Calculated properties

We ran PBE+D3(BJ) on the neutral point defect Te_{S} (next to 4 Cd) in Cd3S2Te4Zn3 [P3m1, No. 156] (36-atom cell) and found that its calculated gap between filled and empty levels is 0.091 eV.
We ran WC on CuPt-ordered In0.5Ga0.5Sb and found that its calculated gap between filled and empty levels is 0.000 eV.
When the neutral point defect V_{N} (site 3 of 8) in GeN8Si3Sn2 [Pm, No. 6] (28-atom cell) is calculated with r2SCAN, the calculated gap between filled and empty levels is 0.000 eV.
When the neutral point defect Al_{As} (next to 3 Al and 1 Ga) in Al2As2GaP [P3m1, No. 156] (under +1.5% of biaxial strain in the (0001) plane (on the ordered crystal's own axes), 24-atom cell) is calculated with PBE, the calculated gap between filled and empty levels is 0.000 eV.
We ran PBEsol on Pt substituting for Ru in RuGe [Pm-3m] (1 in 16) and found that its calculated gap between filled and empty levels is 0.000 eV.
When Ba3H6N2Se12Sr [P-6, No. 174] is calculated with HSE06@PBE, the calculated gap between filled and empty levels is 0.729 eV.
We ran SCAN on the point defect As_{Se} (site 3 of 3) in ordered WSe1.5Te0.5 [P3m1, No. 156] (16.7% As) and found that its calculated gap between filled and empty levels is 0.000 eV.
We ran LDA on the point defect In_{Mn} in β-Mn2O7V2 (1 in 6) (remark: not the ground state) and found that its calculated gap between filled and empty levels is 0.000 eV.
We ran PBEsol on the neutral point defect As_{In} (next to 2 As and 2 Sb) in AlAs3GaIn2Sb [Pm, No. 6] (32-atom cell) and found that its calculated gap between filled and empty levels is 0.000 eV.
When the point defect Bi_{W} in ordered W0.5Mo0.5Se2 [P-3m1, No. 164] (16.7% Bi) is calculated with LDA, the calculated gap between filled and empty levels is 0.000 eV.
We ran WC on BiGeSb3Te7 [P3m1, No. 156] and found that its calculated gap between filled and empty levels is 0.133 eV.
When the point defect Pd_{Ti} (site 1 of 2) in ordered Zr0.25Ti0.75O2 [Cmmm, No. 65] (1 in 6) is calculated with PBEsol, the calculated gap between filled and empty levels is 0.678 eV.